DFT results

BaSmFe₂O₅ in P4/mmm, no. 123
functional: r2SCAN linear response, Monte Carlo
AFM transition temperature T_N from linear-response J_ij: 562 K

ReSiO4 in I41md, transition: Néel
functional: r2SCAN linear response, Monte Carlo
AFM transition temperature T_N from linear-response J_ij: 370 K

BaSrTc₂O₆ in Fm3̄m, no. 225, transition: Néel
functional: r2SCAN linear response, Monte Carlo
AFM transition temperature T_N from linear-response J_ij: 899 K

KFePdF6 in Pmma
functional: r2SCAN linear response, Monte Carlo
AFM transition temperature T_N from linear-response J_ij: 622 K

BaMnZnP2 in P42/mmc
functional: r2SCAN linear response, Monte Carlo
AFM transition temperature T_N from linear-response J_ij: 499 K

LaNiO2 in P4/mmm
functional: r2SCAN linear response, Monte Carlo
AFM transition temperature T_N from linear-response J_ij: 243 K

Lu₂Fe₃Si in P6₃/mmc, no. 194, transition: Néel
functional: PBE linear response, Monte Carlo
AFM transition temperature T_N from linear-response J_ij: 619 K